According to LDA, Cd-doped wurtzite ZnO with Cd on 8.33% of cation sites (stress-free, Zn44Cd4O48 SQS supercell, one configuration) (remark: the same calculation in r2SCAN+rVV10 missed its lab check) has an optical permittivity perpendicular to c of 5.44 and an optical permittivity along c of 5.45.
According to LDA, wurtzite-type AlN with beryllium substituted on 8.33% and silicon on 8.33% of the cation sites (stress-free, Al40Be4Si4N48 SQS supercell, one configuration) (remark: the same calculation in r2SCAN+rVV10 missed its lab check) has an optical permittivity perpendicular to c of 4.50 and an optical permittivity along c of 4.75.
According to HSE06, wurtzite GaN with Mg on 8.33% of the cation sites and Ge on 8.33% of the cation sites (stress-free, one quasi-random Ga40Mg4Ge4N48 cell) (remark: the same calculation in r2SCAN+rVV10 missed its lab check) has an optical permittivity perpendicular to c of 5.04 and an optical permittivity along c of 5.18.
According to r2SCAN+rVV10, Lu-doped wurtzite AlN with Lu on 33.3% of cation sites (stress-free, Al32Lu16N48 SQS supercell, one configuration) (remark: this method missed its lab check) has an optical permittivity perpendicular to c of 5.02 and an optical permittivity along c of 5.19.
At the PBEsol level, wurtzite-type AlN with boron substituted on 4.17% and gadolinium on 4.17% of the cation sites (stress-free, Al44B2Gd2N48 SQS supercell, one configuration) (remark: the same calculation in r2SCAN+rVV10 missed its lab check) shows an optical permittivity perpendicular to c of 4.80 and an optical permittivity along c of 4.98.
According to HSE06, Mg-doped wurtzite ZnO with Mg on 66.7% of cation sites (stress-free, Mg32Zn16O48 SQS supercell, one configuration) (remark: the same calculation in r2SCAN+rVV10 missed its lab check) has an optical permittivity perpendicular to c of 3.01 and an optical permittivity along c of 3.07.
At the LDA level, Y-doped wurtzite Al0.83Sc0.17N with Y on 2.08% of cation sites (stress-free, Al39Sc8YN48 SQS supercell, one configuration) (remark: the same calculation in r2SCAN+rVV10 missed its lab check) shows an optical permittivity perpendicular to c of 5.00 and an optical permittivity along c of 5.23.
According to r2SCAN, wurtzite-type AlN with zinc substituted on 25% and titanium on 25% of the cation sites (stress-free, Al24Zn12Ti12N48 SQS supercell, one configuration) (remark: the same calculation in r2SCAN+rVV10 missed its lab check) has an optical permittivity perpendicular to c of 5.79 and an optical permittivity along c of 6.07.
According to r2SCAN+rVV10, wurtzite-type GaN with beryllium substituted on 8.33% and germanium on 8.33% of the cation sites (stress-free, Ga40Be4Ge4N48 SQS supercell, one configuration) (remark: this method missed its lab check) has an optical permittivity perpendicular to c of 5.36 and an optical permittivity along c of 5.55.
According to r2SCAN, wurtzite AlN with La on 8.33% of the cation sites ((0001) film at -2% biaxial strain, one quasi-random Al44La4N48 cell) (remark: the same calculation in r2SCAN+rVV10 missed its lab check) has an optical permittivity perpendicular to c of 4.63 and an optical permittivity along c of 4.83.
At the HSE06 level, wurtzite-type AlN with beryllium substituted on 16.7% and tin on 16.7% of the cation sites (stress-free, Al32Be8Sn8N48 SQS supercell, one configuration) (remark: the same calculation in r2SCAN+rVV10 missed its lab check) shows an optical permittivity perpendicular to c of 4.62 and an optical permittivity along c of 4.82.
At the LDA level, zirconium-doped wurtzite Al0.75Sc0.25N (6.25% of the cation sites) with 2.08% compensating cation vacancies ((0001) growth plane, -1% biaxial strain, disorder represented by a single quasi-random Al32Sc12Zr3N48 supercell) (remark: the same calculation in r2SCAN+rVV10 missed its lab check) shows an optical permittivity perpendicular to c of 5.43 and an optical permittivity along c of 5.77.
At the PBEsol level, wurtzite-type AlN with zinc substituted on 16.7% and titanium on 16.7% of the cation sites ((0001) growth plane, -2% biaxial strain, disorder represented by a single quasi-random Al32Zn8Ti8N48 supercell) (remark: the same calculation in r2SCAN+rVV10 missed its lab check) shows an optical permittivity perpendicular to c of 5.79 and an optical permittivity along c of 6.16.
At the r2SCAN level, Gd-doped wurtzite GaN with Gd on 16.7% of cation sites ((0001) growth plane, -1% biaxial strain, disorder represented by a single quasi-random Ga40Gd8N48 supercell) (remark: the same calculation in r2SCAN+rVV10 missed its lab check) shows an optical permittivity perpendicular to c of 5.82 and an optical permittivity along c of 5.97.
At the HSE06 level, wurtzite-type AlN with zinc substituted on 12.5% and hafnium on 12.5% of the cation sites (stress-free, Al36Zn6Hf6N48 SQS supercell, one configuration) (remark: the same calculation in r2SCAN+rVV10 missed its lab check) shows an optical permittivity perpendicular to c of 4.65 and an optical permittivity along c of 4.90.
According to PBEsol, wurtzite-type AlN with zinc substituted on 8.33% and silicon on 8.33% of the cation sites ((0001) growth plane, +2% biaxial strain, disorder represented by a single quasi-random Al40Zn4Si4N48 supercell) (remark: the same calculation in r2SCAN+rVV10 missed its lab check) has an optical permittivity perpendicular to c of 4.77 and an optical permittivity along c of 4.98.
At the HSE06 level, Er-doped wurtzite GaN with Er on 41.7% of cation sites (stress-free, Ga28Er20N48 SQS supercell, one configuration) (remark: the same calculation in r2SCAN+rVV10 missed its lab check) shows an optical permittivity perpendicular to c of 5.60 and an optical permittivity along c of 5.69.
According to PBEsol, B-doped wurtzite AlN with B on 16.7% of cation sites ((0001) growth plane, +3% biaxial strain, disorder represented by a single quasi-random Al40B8N48 supercell) (remark: the same calculation in r2SCAN+rVV10 missed its lab check) has an optical permittivity perpendicular to c of 4.85 and an optical permittivity along c of 4.92.
At the r2SCAN level, silicon-doped wurtzite Al0.75Sc0.25N (18.8% of the cation sites) with 6.25% compensating cation vacancies (stress-free, Al24Sc12Si9N48 SQS supercell, one configuration) (remark: the same calculation in r2SCAN+rVV10 missed its lab check) shows an optical permittivity perpendicular to c of 4.84 and an optical permittivity along c of 5.05.
At the r2SCAN level, titanium-doped wurtzite Zn0.67Mg0.33O (2.08% of the cation sites) with 2.08% compensating cation vacancies (stress-free, Zn30Mg16TiO48 SQS supercell, one configuration) (remark: the same calculation in r2SCAN+rVV10 missed its lab check) shows an optical permittivity perpendicular to c of 3.61 and an optical permittivity along c of 3.68.
At the LDA level, zirconium-doped wurtzite AlN (6.25% of the cation sites) with 2.08% compensating cation vacancies ((0001) growth plane, +3% biaxial strain, disorder represented by a single quasi-random Al44Zr3N48 supercell) (remark: the same calculation in r2SCAN+rVV10 missed its lab check) shows an optical permittivity perpendicular to c of 4.83 and an optical permittivity along c of 5.07.
According to PBEsol, Sc-doped wurtzite AlN with Sc on 27.1% of cation sites ((0001) growth plane, -1% biaxial strain, disorder represented by a single quasi-random Al35Sc13N48 supercell) (remark: the same calculation in r2SCAN+rVV10 missed its lab check) has an optical permittivity perpendicular to c of 5.24 and an optical permittivity along c of 5.50.
At the r2SCAN level, wurtzite GaN with 8.33% of the anions replaced by As (relaxed lattice, Ga48N44As4 simulation cell) (remark: the same calculation in r2SCAN+rVV10 missed its lab check) shows an optical permittivity perpendicular to c of 6.00 and an optical permittivity along c of 6.35.
At the r2SCAN+rVV10 level, Y-doped wurtzite Al0.67Sc0.33N with Y on 16.7% of cation sites ((0001) growth plane, -3% biaxial strain, disorder represented by a single quasi-random Al24Sc16Y8N48 supercell) (remark: this method missed its lab check) shows an optical permittivity perpendicular to c of 5.39 and an optical permittivity along c of 5.53.